{"compound": "cubic Laves phase ZrMo2", "system": "substitutional Nb impurity at the Mo site, with 6.25% niobium", "method": "DFT-r2SCAN", "lattice constant a [Å]": 7.612, "mean distance from the doped site to its 6 nearest neighbours [Å]": 2.718, "change in volume per atom [%]": 0.472}